Q: What does r²SCAN+rVV10 give for monoclinic Cs2BaPaSe4 [#10]?
A: The magnetic moment is 0.00 μB/atom.

Task: estimate the r²SCAN result for monoclinic La3RuGe [#6].
Answer: magnetic moment 0.04 μB/atom

Task: estimate the r²SCAN result for NiCu [P-6m2].
Answer: magnetic moment 0.00 μB/atom

Q: What does r²SCAN+rVV10 give for RbHg2UCl6 [P-3m1]?
A: The magnetic moment is 0.00 μB/atom.

Q: What does r²SCAN give for tetragonal BaPbCu2F8 [#97]?
A: The magnetic moment is 0.00 μB/atom.

Task: estimate the r²SCAN+rVV10 result for rhombohedral Cs3GaU3S8 [#166].
Answer: magnetic moment 0.40 μB/atom

Task: estimate the r²SCAN+rVV10 result for rhombohedral Ce2SeBr2 [#166].
Answer: magnetic moment 0.48 μB/atom

Task: estimate the r²SCAN+rVV10 result for Rb2RuCl2F4 [C2/m].
Answer: magnetic moment 0.00 μB/atom

Q: What does r²SCAN+U give for rhombohedral NiSiF6 (nickel fluorosilicate) [#148]?
A: The magnetic moment is 0.25 μB/atom.

Q: What does r²SCAN give for monoclinic Sc8CuAg2 [#12]?
A: The magnetic moment is 0.00 μB/atom.

Q: What does r²SCAN give for Nb2WMn [P4/mmm]?
A: The magnetic moment is 0.00 μB/atom.

Task: estimate the r²SCAN+rVV10 result for HgIn2NpBr6 [R3].
Answer: magnetic moment 0.00 μB/atom